First-principles data

With DFT (r2SCAN), we obtain for Zn4SSe2Te (Cm) a mean atomic volume of 23.2 A^3/atom.